Q: What does rev-vdW-DF2 give for the reaction RhCp(CO)2* → Rh(CO)2* + (Cp)* on Rh(211) (remark: this method missed its lab check; it probably has a faster way to split; no saddle was found on the path)?
A: The energy of the highest point on the proposed path relative to the gas-phase reactant is -4.49 eV.

Q: What does rev-vdW-DF2 give for the reaction H2* → 2 H* on N-terminated ε-TaN(10-11) (remark: this method missed its lab check; it probably has a faster way to split; no saddle, as the path falls straight to the products; a reactant or product has no intact minimum)?
A: The energy of the highest point on the proposed path relative to the gas-phase reactant is -0.58 eV.

Task: estimate the rev-vdW-DF2 result for SiH₃OC(CH₃)(CHC(CH₃)(O))(ads) → SiH₂OC(CH₃)(CHC(CH₃)(O))(ads) + H(ads) on Ru(0001) (remark: this method missed its lab check; it probably has a faster way to split; no saddle, as the path falls straight to the products; a reactant or product has no intact minimum).
Answer: energy of the highest point on the proposed path relative to the gas-phase reactant -4.19 eV

Task: estimate the optB88-vdW//rev-vdW-DF2 result for the surface reaction AlBr₃_ads → AlBr₂_ads + Br_ads on single-crystal Mo(321) (remark: the same calculation in rev-vdW-DF2 missed its lab check; no saddle, as the path falls straight to the products; a reactant or product has no intact minimum; further bonds break past the saddle).
Answer: energy of the highest point on the proposed path relative to the gas-phase reactant -3.34 eV

Task: estimate the r²SCAN+rVV10//rev-vdW-DF2 result for the surface reaction Zn(C₂H₅)Cl_ads → Zn(C₂H₅)_ads + Cl_ads on single-crystal Co(0001) (remark: the same calculation in rev-vdW-DF2 missed its lab check; no saddle, as the path falls straight to the products; a reactant or product has no intact minimum).
Answer: energy of the highest point on the proposed path relative to the gas-phase reactant -1.99 eV

Task: estimate the RPBE//rev-vdW-DF2 result for the surface reaction SiH₂(CH₃)₂_ads → SiH(CH₃)₂_ads + H_ads on single-crystal Ir(111) (remark: it probably has a faster way to split; no saddle, as the path falls straight to the products; a reactant or product has no intact minimum).
Answer: energy of the highest point on the proposed path relative to the gas-phase reactant 0.27 eV

Task: estimate the rev-vdW-DF2 result for O₂* -> 2 O* on Al-terminated Al₃Ta(110) (remark: this method missed its lab check; it probably has a faster way to split; no saddle, as the path falls straight to the products; a reactant or product has no intact minimum).
Answer: energy of the highest point on the proposed path relative to the gas-phase reactant -2.88 eV

Task: estimate the rev-vdW-DF2 result for bond scission in SiClI₃* yielding SiI₃* + Cl* on Si-terminated TiSi(210) (axes chosen so that b < c < a) (remark: this method missed its lab check; an earlier saddle may be higher; it probably has a faster way to split; no saddle was found on the path).
Answer: energy of the highest point on the proposed path relative to the gas-phase reactant -2.33 eV